Calculated properties

crystal & system & theory & remark & infrared intensity (per cell, field normal to the surface) [km/mol] \\
\hline
hydrogen-terminated silicon (100)-(2×1) with one hydrogen atom at each end of every dimer & band of the rock of CH3 bonded to N (the highest in wavenumber of 3 such; 2 modes per cell) at the reacting site after the step Si-H* + HfCp(NMe2)3 → Si-Hf(C5H5)(NMe2)2* + HNMe2, supercell cross-section 1.2 nm² & DFT (PBEsol) & not checked against measurements; the product may have lower forms & 7.4 \\